(101) surface of α-cristobalite SiO2 with 4.9 Q³ silanols per nm², reaction OH* + NH3 → NH2* + H2O (surface group's replacement), lateral cell size 1.63 nm²
functional: RPBE//r2SCAN+rVV10
remark: not checked against measurements; a higher saddle may lie on the way
activation barrier (from the adsorbed state): 2.09 eV
transition-state energy (relative to the separated reactants): 1.66 eV
reverse barrier (from the adsorbed products): 1.59 eV

initially unpassivated ruthenium (10-10) surface with sulfur adsorbed to an areal density of 6.5 atoms/nm², A = 0.92 nm² per surface cell
functional: RPBE//r2SCAN+rVV10
remark: r2SCAN+rVV10 missed its lab check on level shifts; r2SCAN+rVV10's magnetism here may be an artefact
work function: 4.87 eV
change in work function from the unmodified surface: 0.31 eV

hydroxylated monoclinic HfO2(001), with 7.6 bridging OH per nm², reaction O-H* + O-Sn(NMe2)3* → (O)2Sn(NMe2)2* + HNMe2 (later ligand exchange; following O-H* + Sn(NMe2)4 → O-Sn(NMe2)3* + HNMe2; the grafted Sn is bonded to two O and one OH of the surface), 1.06 nm² cell
functional: transition-state theory on HSE06-D3(BJ)//r2SCAN+rVV10
remark: r2SCAN+rVV10 missed its lab check on barriers
log10 of the rate constant of crossing the barrier in s⁻¹ (100 °C): 8.1
log10 of the rate constant of crossing the barrier in s⁻¹ (200 °C): 9.1
log10 of the rate constant of crossing the barrier in s⁻¹ (300 °C): 9.7
log10 of the rate constant of crossing the barrier in s⁻¹ (400 °C): 10.1

β-trisilicon tetranitride (P6_3/m, hexagonal), Se_N, charge -2, spin 1/2, on the N site with 3 Si at a mean 1.74 Å, about C1 symmetry, nucleus: Se with 3 Si at 2.33 to 2.75 Å, part of the defect, 2.33 Å from the atom with the most spin
functional: HSE06
remark: this charge is never the stable one; the isotropic part lacks core polarization; in a test radical the isotropic part was over 25% off the all-electron value
principal ⁷⁷Se hyperfine value (smallest in size): -79.1 MHz
principal ⁷⁷Se hyperfine value (middle in size): -85.1 MHz
principal ⁷⁷Se hyperfine value (largest in size): 162 MHz

amorphous multicomponent oxide with In, Ga and Zn cations in a mole ratio of 3:1:2, In atom (neighbours O at 2.13, 2.16, 2.16, 2.24, 2.27 and 2.28 Å; nearest metal Ga at 2.94 Å; 1.95 Å from the defect) at an O vacancy (charge +2; the missing O was bonded to 2 In, 1 Ga and 1 Zn; nearest metals In at 1.9 Å, Ga at 2.0 Å, In at 2.6 Å, In at 2.9 Å and Zn at 3.2 Å)
functional: LAK ΔSCF on r2SCAN geometries
remark: not checked against measurements; a learned potential made the glass; includes a lasting rearrangement of the glass; without the cell's charged background, about 0.2 eV higher per unit of positive charge
core-level In 3d binding-energy shift (relative to its element's mean in the defect-free film): 0.24 eV

Si0.5Ge0.5(100)-(2×1):Cl surface with one Cl bonded to each dimer atom, one impact of a neutral 50 eV Ar atom, incident 55° off normal, on a line 1.64 Å from Cl 2.0 Å above the top and 1.44 Å from Cl 1.9 Å above the top, slab at 0 K, depth measured down from the highest host atom, negative above it
functional: r2SCAN molecular dynamics
remark: one trajectory, not a mean
gain in potential energy (at 106.4 fs): 12.74 eV
gain in potential energy (at 149 fs): 18.78 eV
gain in potential energy (at 485 fs): 11.23 eV

bare hex-La2O3(0001), ordered monolayer of the thiol C10H5F17S (R-SH → RS* + H*, R = 1H,1H,2H,2H-perfluorodecyl, H* on a surface anion), 2.99 molecules/nm², 2 per cell
functional: r2SCAN+rVV10 on rev-vdW-DF2 geometries
remark: this kind of calculation missed its lab check; such changes were mostly too negative; includes a rearrangement of the surface
change in work function on coating (the step in the vacuum level, with no band bending): 1.25 eV

near-interface O_i at the GaN(0001)/HfO2 interface, 3.5 Å into amorphous HfO2 from interface 1 (Ga face, (0001), of GaN against HfO2), bonded to 3 Hf + 1 O at charge 0 and to 4 Hf at charge -2
functional: HSE06
remark: one site in one model; shallow levels aren't counted; includes a wider rearrangement of the stack
stable charge with the Fermi level at the VBM of GaN: 0.00 e
stable charge with the Fermi level at the CBM of GaN: -2 e

H/Si(111) (initially one H atop each surface Si) with 0.9 × 10¹⁴ cm⁻² of the H replaced by Br, recoil ejection of SiBr from the surface, whole SiBr group kicked along the outward surface normal, 3 Si–Si bonds to the surface, group's Si atom 2.26 Å below the topmost atom, 1.15 nm² cell, 0 K
functional: r2SCAN molecular dynamics
remark: not checked against measurements; it's so stretched that it may come apart
outward kinetic energy left to the SiBr once it has escaped (estimated after a recoil of 18.78 eV): 7.35 eV

a single Zn adatom at a close-packed step of Al(100)
functional: PBEsol
remark: the same calculation in r2SCAN+rVV10 missed its lab check on metal adatoms
adsorption energy at the step's foot, from the free atom (negative if bound): -1.497 eV

atomic C on O-precovered Ir(211) (5.5 O/nm²), lateral cell area: 1.09 nm²
functional: rev-vdW-DF2
net Bader charge on the adsorbate: -0.54 e
work function change on adsorption: 0.04 eV
highest harmonic wavenumber of the adsorbate: 612 cm-1

adsorbate-free W(110), band of the W-C stretch of CH bonded to two C and W (mixed with the skeletal bend at CH bonded to two C and three W; bend of CH bonded to two C and W; the higher in wavenumber of 2 such; one mode per cell) at the reacting site after the step RuCp2 → Ru(C5H5)* + C5H5*, A_cell = 1.1 nm²
functional: PBEsol
remark: such values missed their lab check in r2SCAN+rVV10; the product may have lower forms
harmonic wavenumber: 623 cm-1

aluminium nitride, Hf_Al–Ca_Al pair, charge -1, spin 1/2, about C1 symmetry, nucleus: Ca with 4 N at 2.19 to 2.24 Å, part of the defect, 3.11 Å from the atom with the most spin
functional: HSE06
remark: the isotropic part lacks core polarization
principal ⁴³Ca hyperfine value (smallest in size): 0.16 MHz
principal ⁴³Ca hyperfine value (middle in size): 0.48 MHz
principal ⁴³Ca hyperfine value (largest in size): -2.49 MHz

amorphous ternary oxide containing indium and gallium in a mole ratio of 3 to 1, O atom (bonded to 2 In and 2 Ga at 1.93 to 2.27 Å), defect-free quenched configuration #8
functional: r2SCAN with semicore states
remark: such values missed their lab check; a learned potential made the glass
quadrupole coupling C_Q of ¹⁷O: 1.03 MHz

ScAl (Pm-3m)
functional: RPBE on rescaled r2SCAN geometries
remark: not checked against measurements
bulk ballistic conductance per area at 300 K (along [10-1]): 0.388 ×10¹⁵ S/m²

HBr* → Br* + H* step on Si-terminated NbSi2(10-12) carrying a preadsorbed bromine density of 6.5 per nm², lateral cell area: 1.53 nm²
functional: rev-vdW-DF2
remark: this method missed its lab check on clean surfaces' barriers; the surface itself rearranges
activation barrier from the adsorbed reactant: 0.66 eV
reverse activation barrier from the separately adsorbed products: 1.33 eV
energy of the transition state relative to the gas-phase reactant: 0.39 eV

GeH4 adsorbed on H-terminated Ge(100)-(2×1) with one H per dimer atom, 0.78 intact molecules per nm²
functional: ωB97M-V//r2SCAN+rVV10
remark: not checked against measurements
adsorption energy (negative if bound): -0.28 eV

α-Al2O3 (R-3c), interstitial Ir, charge -2, spin 1/2, about C1 symmetry, nucleus: Ir with 4 Al at 2.21 to 2.53 Å and 4 O at 2.28 to 2.51 Å, part of the defect and with the most spin
functional: DD-PBE0 on HSE06 geometries
remark: transition-metal guests' couplings missed their lab check; a lower, rearranged state exists; the orbital term is left out, and may be large; the isotropic part lacks core polarization
axial ¹⁹³Ir hyperfine coupling b (A∥ = a + 2b): 9.09 MHz

zirconium monocarbide (Fm-3m, cubic), Bi_C, chemical potentials bounded by the elemental phases or spontaneous vacancy formation, competing compounds not considered
functional: r2SCAN
remark: not checked against measurements
solution energy (Zr-rich, Bi from bulk Bi): 5.65 eV
solution energy (C-rich, Bi from bulk Bi): 6.80 eV

NiSi2(111) surface reaction SiH2I2* → SiHI2* + H* (Si-terminated slab, 15.6 at./nm² of preadsorbed Si), lateral cell area: 1.15 nm²
functional: RPBE//rev-vdW-DF2
remark: a lower path, on which other bonds change too, may exist; only an estimate, as no saddle converged; the reactant is unbound in this method, so this means little
activation barrier from the adsorbed reactant: 0.71 eV

CH3OH* to CH3* + OH* conversion on an acac-precovered Mo(321) surface (1.8 acac per nm²), 1.67 nm² cell, acac: acetylacetonate
functional: harmonic transition-state theory on r2SCAN+rVV10//rev-vdW-DF2
remark: the same calculation in rev-vdW-DF2 missed its lab check on clean surfaces' barriers; the layer has a lower arrangement that the search missed; the program warned about an electronic state; any barrier to entering the layer is left out
log10 of the reaction probability per collision from the gas (300 °C, if the layer doesn't block it): 0.0

amorphous In-Zn oxide (In:Zn = 1:2), O atom (bonded to 1 In and 3 Zn; 3.58 Å from the defect) at interstitial H (charge -1; as a hydroxyl; nearest metals Zn at 2.5 Å, Zn at 2.7 Å, In at 2.8 Å, Zn at 2.8 Å and In at 3.1 Å)
functional: LAK on r2SCAN geometries
remark: such values missed their lab check; a learned potential made the glass; it may ionize in a larger cell; metals trap two of the electrons, and in HSE06 such forms are almost never as stable as charge +1; includes a lasting rearrangement of the glass
quadrupole coupling C_Q of ¹⁷O: 0.96 MHz

amorphous multicomponent oxide with In, Ga and Zn cations in a mole ratio of 4:1:1, O atom (bonded to 3 In and 1 Zn; 2.82 Å from the defect) at an O vacancy with one H 4.2 Å away (charge -1; as H on metal; the missing O was bonded to 1 In and 2 Ga; the metals nearest to the vacant site are Zn at 1.7 Å, In at 1.8 Å, In at 2.3 Å, In at 2.4 Å and Ga at 3.5 Å)
functional: HSE06 on r2SCAN geometries
remark: such values missed their lab check; a learned potential made the glass; metals trap two of the electrons, and in HSE06 such forms are almost never as stable as charge +1
quadrupole coupling C_Q of ¹⁷O: 4.12 MHz

amorphous InGaZnO4 surface with 6.9 OH groups per nm², band of the Ga-O stretch of OH bonded to Ga (one mode per cell) at the reacting site after the step O-H* + Si(OEt)4 → O-Si(OEt)3* + EtOH, A_cell = 1.2 nm²
functional: PBEsol
remark: not checked against measurements; one small patch, and a learned potential made the glass; the product may have lower forms
infrared intensity (per cell, field normal to the surface): 17 km/mol

Sn on Ga's site with added H near the interface of amorphous Al2O3 on β-Ga2O3(-201), 0.5 Å inside β-phase Ga2O3 from interface #1
functional: HSE06
remark: one site in one model; includes a wider rearrangement of the stack; this method missed its lab check
transition level above valence band of β-Ga2O3 (+2/0): 3.31 eV

polar orthorhombic (Pca21) HfO2 with Sc on 6.25% of the cation sites and compensating vacancies on 1.56% of the O sites, clamped to the polar phase's (001) plane at -1% biaxial strain, in its own lowest orientation, one quasi-random Hf30Sc2O63 cell
functional: PBEsol
remark: not checked against measurements
shortest edge of the pseudocubic cell: 4.967 Å
middle edge of the pseudocubic cell: 5.087 Å
longest edge of the pseudocubic cell: 5.169 Å

Si-rich a-SiN:H with 13 at.% H (Si52N56H16 model), one He atom
functional: PBE0-D3(BJ) on r2SCAN+rVV10 geometries
remark: not checked against measurements; the glass is a bond-switching model
solution energy at the lowest site (from the free gas, negative if bound, median over 5 cells): -0.03 eV

3C-SiC (F-43m), B on Si's site next to C on Si's site, 3C polytype, charge +1, Cs symmetry, local vibrational mode: the 6th highest of 6, mostly of atoms other than the defect's C and B, in a phonon gap
functional: r2SCAN
remark: its lab check passed, but had no case like this; the structure may be metastable in r2SCAN
harmonic wavenumber: 670 cm-1
harmonic wavenumber (¹⁰B in place of ¹¹B at the defect's B): 672 cm-1

amorphous multicomponent oxide with In, Ga and Zn cations in a mole ratio of 5:1:3, O atom (bonded to 1 In, 1 Ga and 2 Zn; 2.81 Å from the defect) at an O vacancy holding one H (charge -1; as H on metal; the missing O was bonded to 2 In, 1 Ga and 1 Zn; nearest metals Ga at 1.8 Å, In at 2.1 Å, In at 2.2 Å, Zn at 2.2 Å and In at 3.5 Å)
functional: LAK on r2SCAN geometries
remark: such values missed their lab check; a learned potential made the glass; it may ionize in a larger cell; metals trap two of the electrons, and in HSE06 such forms are almost never as stable as charge +1
quadrupole coupling C_Q of ¹⁷O: -3.33 MHz

GaAlAs2 (P-4m2) with Mg on 12.5% of the Al sites (1.4×10²¹ cm⁻³), ordered alloy, periodic array of neutral dopants, at the undoped r2SCAN lattice, no spin-orbit coupling
functional: LAK on r2SCAN geometries
remark: the same calculation in HSE06 missed its lab check
calculated change in the band gap (undoped host with as many holes in jellium): 0.018 eV
rise of the absorption edge (undoped host with as many holes in jellium): 0.340 eV
optical effective mass (undoped host with as many holes in jellium): 0.529 m_e
unscreened plasma energy (undoped host with as many holes in jellium): 1.89 eV

Mo(110)/amorphous SiO2/Mo(110) with an excess of 1.8 O atoms nm⁻², added F atom (bonded to 2 Mo at 2.14 Å with an angle of 81°; 1.7 Å into the amorphous SiO2 from the electrode's outer plane) at interstitial F (1.7 Å into the amorphous SiO2 from the electrode's outer plane) in a stack
functional: PBEsol ΔSCF on r2SCAN geometries
remark: atoms' shifts narrowly missed their lab check; one small model of the interface; the stack has a lower, rebuilt form; the oxide's binding energies are probably too high
core-level F 1s binding energy (from the Fermi level, calibrated to one measured line): 684.01 eV

gas-phase ligand exchange between WO2Cl2 and SiH2Cl2 to form WH(O)2Cl and SiHCl3
functional: ωB97X-D3(BJ)
W-H distance (new bond in the first product): 1.72 Å
W-H Mayer bond order (new bond in the first product): 0.97
Hirshfeld charge on the W in the first product: 0.77 e
Si-Cl distance (new bond in the second product): 2.03 Å
Si-Cl Mayer bond order (new bond in the second product): 1.22
Hirshfeld charge on the Si in the second product: 0.35 e